DFT results

| compound | system | method | effective coordination number of O | mean bond length of O [Å] |
|---|---|---|---|---|
| La,Sc-codoped t-ZrO2 (P42/nmc) with 3.12% La and 3.12% Sc on the cation sublattice and 1.56% of O sites vacant for charge compensation | stress-free, one quasi-random Zr30LaScO63 cell | r2SCAN+rVV10 | 3.4 | 2.157 |